DFT results

compound & symmetry & method & largest spin moment on one atom [μB] \\
\hline
NiCN2 (nickel carbodiimide) & #63 & DFT (r2SCAN) & 1.519 \\